DFT results

Formula, Space group, Case, Functional, Remark, Result, measured
rock-salt SnTe, Fm3̄m, "I_Te center, on 1 of 16 sublattice sites", r2SCAN, "doubtful: the cells may differ in a second way, such as a distortion that only some of them made, so their differences needn't come from the stated change", calculated max. energy gap near EF 0.257 eV; calculated highest occupied to lowest unoccupied eigenvalue gap 0.000 eV, "undoped SnTe (NaCl type, Fm-3m): band gap = 0.3 eV"
Cu2ZnSiSe2Te2, Fmm2, -, HSE06, -, calculated E_gap 1.04 eV, -